Within DFT-r2SCAN, Ni3In2Se2 (R-3m) is found to have a phonon energy at which the cumulative resistivity at 77 K reaches 50% of its total of 10 meV.

Th3P4-type La3Se4 was studied in DFT-r2SCAN, where its phonon energy at which the cumulative resistivity at 77 K reaches 50% of its total equals 8.8 meV.

YIr3B2 (P6/mmm) was studied in PBEsol + spin-orbit coupling, where its phonon energy at which the cumulative resistivity at 77 K reaches 50% of its total equals 7.0 meV.

Within DFT-PBEsol, Nb7P4 (C2/m) is found to have a phonon energy at which the cumulative resistivity at 77 K reaches 50% of its total of 18 meV.

BaZnSi (P6_3/mmc) was studied in DFT-r2SCAN, where its phonon energy at which the cumulative resistivity at 77 K reaches 50% of its total equals 12 meV.

Within DFT-r2SCAN, Y3Pd4 (R-3) is found to have a phonon energy at which the cumulative resistivity at 77 K reaches 50% of its total of 8.6 meV.

hexagonal TbPdAl was studied in DFT-r2SCAN, where its phonon energy at which the cumulative resistivity at 77 K reaches 50% of its total equals 10 meV.

LaPd2Ga3 (P6/mmm) was studied in DFT-r2SCAN, where its phonon energy at which the cumulative resistivity at 77 K reaches 50% of its total equals 10 meV.

Within DFT-r2SCAN, LuIr2 (Fd-3m) is found to have a phonon energy at which the cumulative resistivity at 77 K reaches 50% of its total of 10 meV.

Zr2CN (R-3m) was studied in DFT-r2SCAN, where its phonon energy at which the cumulative resistivity at 77 K reaches 50% of its total equals 23 meV.

TiTa5Ir2 (P-4m2) was studied in DFT-r2SCAN, where its phonon energy at which the cumulative resistivity at 77 K reaches 50% of its total equals 16 meV.

Within PBEsol + spin-orbit coupling, LaOsSi3 (I4mm) is found to have a phonon energy at which the cumulative resistivity at 77 K reaches 50% of its total of 15 meV.